Calculated properties

Q: What does r2SCAN+rVV10 give for a bilayer of HfSSe (Se-Hf-S from the bottom) on GaSe with its upper layer shifted 1/6 of the cell's long diagonal from AbbA AbC stacking (sites lettered from the bottom, anions in capitals, strained to a common lattice, AbbA BcA is at 1/3) (remark: not checked against measurements)?
A: The total energy with respect to AbbA BcA stacking is 44.62 meV per unit cell, the vertical separation between the closest atomic planes of neighboring layers is 3.570 Å and the electrostatic potential step Δφ across the slab (vacuum above minus below) is -17.0 mV.

Q: What does r2SCAN+rVV10 give for a bilayer of PtSSe (S-Pt-Se from the bottom) on GaS in AbbA AbC stacking (stacking sequence read from the bottom up, capital letters denote anions, lattice-matched by strain) (remark: not checked against measurements)?
A: The total energy with respect to AbbA BcA stacking is 81.78 meV per unit cell, the vertical separation between the closest atomic planes of neighboring layers is 3.769 Å and the electrostatic potential step Δφ across the slab (vacuum above minus below) is 671.3 mV.

Task: estimate the r2SCAN+rVV10 result for a parallel bilayer of MgBr2 on GaSe with its upper layer shifted 1/6 of the cell's long diagonal from AbbA AbC stacking (stacking letters from the bottom up, uppercase anions and lowercase cations, common strained lattice, AbbA BcA at a shift of 1/3) (remark: not checked against measurements).
Answer: total energy with respect to AbbA BcA stacking 34.85 meV per unit cell, vertical separation between the closest atomic planes of neighboring layers 3.680 Å and electrostatic potential step Δφ across the slab (vacuum above minus below) 58.2 mV

Task: estimate the r2SCAN+rVV10 result for a bilayer of SnSSe (Se-Sn-S from the bottom) on GaSe with its upper layer shifted 1/6 of the cell's long diagonal from AbbA AbC stacking (stacking letters from the bottom up, uppercase anions and lowercase cations, common strained lattice, AbbA BcA at a shift of 1/3) (remark: not checked against measurements).
Answer: total energy with respect to AbbA BcA stacking 42.93 meV per unit cell, vertical separation between the closest atomic planes of neighboring layers 3.623 Å and electrostatic potential step Δφ across the slab (vacuum above minus below) -343.9 mV

Q: What does optB86b-vdW give for a parallel bilayer of MgCl2 on GaS midway between AbbA BcA and AbbA CaB stacking (stacking sequence read from the bottom up, capital letters denote anions, lattice-matched by strain) (remark: not checked against measurements)?
A: The total energy with respect to AbbA BcA stacking is 10.68 meV per unit cell, the vertical separation between the closest atomic planes of neighboring layers is 3.235 Å and the electrostatic potential step Δφ across the slab (vacuum above minus below) is 95.3 mV.